{"compound": "SnO2 (P42/mnm) with W on 6.25% of the Sn sites (1.7×10²¹ cm⁻³)", "system": "periodic array of neutral dopants, at the undoped r2SCAN lattice, no spin-orbit coupling", "method": "LAK on r²SCAN geometries", "remark": "not checked against measurements; dopant states pin the Fermi level, so the carrier count is an estimate", "mean energy of the minority-spin W d level in the conduction band (above the valence band edge) [eV]": 4.88, "bottom of the minority-spin W d level in the conduction band (above the valence band edge) [eV]": 4.35, "top of the minority-spin W d level in the conduction band (above the valence band edge) [eV]": 5.55, "occupancy of the minority-spin W d resonance in the conduction band [%]": 0.0, "share on W of the minority-spin W d level in the conduction band [%]": 60}